DFT results

Within r2SCAN+rVV10, a neutral Bi atom on Si's site in bromine-terminated Si(001)-2×1 surface (2.36 nm² cell) is found to have a bond-averaged d(Bi–host) for Bi in the surface atomic layer of 2.76 Å, an average bond length between Bi in the second atomic layer and its host neighbors of 2.70 Å, a mean Bi–host bond length in the third atomic layer (between the dimer rows) of 2.66 Å, a mean bismuth–host bond length in the third atomic layer under a dimer row of 2.64 Å, an average Bi bond length to host neighbours, layer 4 (between dimer rows) of 2.66 Å and a mean Bi–host bond distance at a fourth-layer site beneath a dimer row of 2.62 Å.